{"compound": "α-cristobalite SiO2(101) surface with 4.9 single silanol groups per nm²", "system": "band of the Si-O stretch of OH bonded to Si (mixed with the bend of OH bonded to Si; motion of the slab's own bonds; the higher in wavenumber of 2 such; one mode per cell) at the reacting site before the step O-H* + Ir(MeCp)(chd) → O-Ir(chd)* + MeCpH (chd = 1,3-cyclohexadiene), 1.6 nm² cell", "method": "rev-vdW-DF2", "remark": "such values missed their lab check in r2SCAN+rVV10", "harmonic frequency [cm-1]": 941}
{"compound": "β-Si3N4(0001) with 6.0 NH2 and 6.0 NH per nm²", "system": "band of the antisymmetric Si-N stretch of NH bonded to two Si (one mode per cell) at the reacting site after the step N-H* + Si(nPr)(OMe)3 → N-Si(nPr)(OMe)2* + MeOH, 1.5 nm² cell", "method": "PBEsol", "remark": "such values missed their lab check in r2SCAN+rVV10; the product may have lower forms", "harmonic frequency [cm-1]": 952}